* polar Pca2₁ Hf$_{0.5}$Zr$_{0.5}$O$_2$ containing Sc on 12.5% of cation sites together with compensating O-site vacancies on 3.12% of O sites, stress-free, one Hf$_{14}$Zr$_{14}$Sc$_4$O$_{62}$ SQS, monodomain, 1 = long axis, 3 = polarization direction with fluorite as the nonpolar reference: r2SCAN+rVV10 (remark: not checked against measurements) elastic stiffness constant C$_{44}$ 65 GPa, elastic stiffness constant C$_{55}$ 58 GPa, elastic stiffness constant C$_{66}$ 89 GPa
* 1st TS for Ti-O cleavage with H$_2$PO$_4$⁻(aq) as the etching species and the Ti(OH)$_3$-OTi(OH)$_3$ cluster standing in for TiO$_2$, 3 further explicit waters, etchant at 1 mol/L, a path on which the metal first binds the new group; at this point: Ti-O forms: B3LYP-D4/C-PCM Ti–O distance to the leaving group 1.827 Å, imaginary frequency magnitude 84 cm^-1, r(Ti–O, forming) 2.845 Å, angle between the forming bond and the leaving-group bond 80 degrees
* gas-phase reaction Al(CH2CHCH2)I2 → Al(CH2CHCH)I + HI: optB88-vdW//PBE0-D3(BJ) (remark: the same calculation in ωB97M-V missed its lab check on main-group barriers; the saddle lies below the separated products) activation enthalpy of an individual reaction step at 298 K 200.7 kJ mol⁻¹
* zinc-blende SiC (3C, F-43m) with 3.7% Bi substitution on the Si sublattice (1.8×10²¹ dopants/cm³), non-SOC calculation, ordered array of neutral impurities, host at its undoped r2SCAN lattice constants: r²SCAN (remark: not checked against measurements) relative band velocity at E$_F$ (doped/undoped, with the dopant-array band-folding correction) 0.96, spectral weight retained by the unfolded band at E$_F$ 95 %, site-projected band weight on Bi (Fermi surface) 6.4 %, contribution of the replaced host atom to the band at the Fermi surface before doping 2.6 %
* Si at the coincidence interface of Mo(110) with β-Si3N4(0001), one solute atom per 1.05 nm², matched at 15:2 surface cells, rotated by 19.5°, Si3N4 strained by 3.6% and 1.5%: RPBE (remark: not checked against measurements; an idealized interface, with no sites tried inside the Si3N4) min E$_{seg}$ vs. substitutional solute in bulk Mo (E$_{seg}$ < 0: segregation favored) -0.69 eV
* (110) surface of CuCl, reaction Cu* + CNCH3(g) → Cu(CNCH3)* at a top Cu atom (originally bonded to 3 Cl), A = 1.60 nm² per surface cell: rev-vdW-DF2//r2SCAN+rVV10 (remark: not checked against measurements; the whole slab distorted, so it may not be the real surface) ΔE$_{uptake}$ of the ligand -1.36 eV
* bixbyite indium oxide, In vacancy, on In bonded to 6 O at 2.19 Å on average, magnetization 2 μB per cell at charge +1 and 1 μB per cell at charge 0: DD-r2SCAN + one-dimensional multiphonon theory with HSE06 coupling (remark: the same atoms are lower as another defect; other routes probably dominate; depends on where the coupling is taken; such values missed their lab check badly, and real capture can be far faster) direct MPE electron capture cross section at 300 K (initial charge +1) 1.4e-16 cm²
* neutral Al atom interacting with a neutral S atom in vacuum, lowest state identified, spin-unrestricted SCF: scalar-relativistic r2SCAN N$_α$ − N$_β$ at R = 1.6 Å 1, N$_α$ − N$_β$ at R = 1.8 Å 1